The (100) face of Br2CdCl2Rb2 (I4/mmm) (slab thickness = 10.4 Å) was studied in r2SCAN+D4, where its surface energy equals 0.2 J m-2.